Calculated properties

When Rh3Ru2Sr2B4 (Fmmm) is calculated with DFT (r2SCAN), the mean Bader charge (Sr) is 1.37 e, the mean Bader charge (Ru) is -0.37 e, the mean Bader charge (Rh) is -0.40 e and the mean Bader charge (B) is -0.20 e.
When Sc6RhIn5 (Cmmm) is calculated with DFT (r2SCAN), the mean Bader charge (Sc) is 1.40 e, the mean Bader charge (Rh) is -2.09 e and the mean Bader charge (In) is -1.27 e.
When Pd7Ge2Sb (I4/mmm) is calculated with DFT (r2SCAN), the mean Bader charge (Pd) is -0.22 e, the mean Bader charge (Ge) is 0.51 e and the mean Bader charge (Sb) is 0.53 e.
When CsPaCl14 (P1) is calculated with r2SCAN+rVV10, the mean Bader charge (Cs) is 0.91 e, the mean Bader charge (Pa) is 2.66 e and the mean Bader charge (Cl) is -0.25 e.